{"formula": "CdSr2Si", "sg": "Amm2, orthorhombic", "xc": "PET-OMAD-S (machine-learned potential)", "volume per atom [Å³/atom]": 30}
{"formula": "IrPtNiSi3", "sg": "R3m", "xc": "SG4", "electronic density of states near the Fermi level (within about 0.2 eV) [states/eV per atom]": 0.526}
{"formula": "Al2NP", "sg": "R3m, rhombohedral", "case": "external pressure of 10 GPa", "xc": "HSE06 hybrid DFT", "theoretical direct band gap [eV]": 0.322}
{"formula": "PtTeSe4", "sg": "C2/m, monoclinic", "xc": "TASK", "hole effective mass (harmonic mean over directions) [m₀]": 0.520}
{"formula": "GaIrMgSr", "sg": "R3m, rhombohedral", "case": "lattice parameters set to SrMgNiGa values", "xc": "r2SCAN meta-GGA", "⟨dNN⟩ [Å]": 2.732, "average distance from the Ir site to its 6 nearest neighbors [Å]": 2.586}
{"formula": "B2NP", "sg": "P3m1", "xc": "PBEsol on HSE06 bands + spin-orbit coupling", "μn (∥ c, T = 300 K) [cm² V⁻¹ s⁻¹]": 657.0, "300 K hole mobility along the crystallographic c axis [cm² V⁻¹ s⁻¹]": 296.8, "average hole mobility in the strained plane at room temperature [cm² V⁻¹ s⁻¹]": 400.8}
{"formula": "LaCoP", "sg": "I41md", "case": "-1.6% biaxial strain in the (001) plane", "xc": "HSE06 hybrid DFT", "remark": "without LO-TO splitting", "ω_max(Γ) [cm^-1]": 320}
{"formula": "Sn2TeS6", "sg": "P-31m, trigonal", "xc": "PBEsol+D3(BJ)", "remark": "doubtful: the gap is so narrow that the bands may be inverted", "CBM effective mass [m₀]": 0.40}
{"formula": "CuLiBa2", "sg": "P4/mmm, tetragonal", "xc": "PET-MAD-S 1.6 (machine-learned potential)", "elastic stiffness coefficient c44 [GPa]": 11.25, "Hill-averaged Poisson ratio": 0.278, "polycrystalline longitudinal elastic wave velocity vl [km s⁻¹]": 2.558, "transverse sound velocity vt of the polycrystalline aggregate [km s⁻¹]": 1.419, "ΘD (elastic) [K]": 144.3}
{"formula": "GaHf2Ti", "sg": "P4/mmm, tetragonal", "case": "lattice parameters set to TiNb2Ga values", "xc": "r²SCAN-L", "electronic density of states near the Fermi level (within about 0.2 eV) [states/eV per atom]": 1.062}
{"formula": "ordered Ta2Mo0.5W2.5", "sg": "P4/mmm, tetragonal", "xc": "AM05", "theoretical energy gap [eV]": 0.0}
{"formula": "Nb2TaTe6H3", "sg": "Cm, monoclinic", "xc": "SevenNet-0+D3(BJ) (machine-learned potential)", "remark": "without LO-TO splitting", "ω_max(Γ) [cm^-1]": 1113}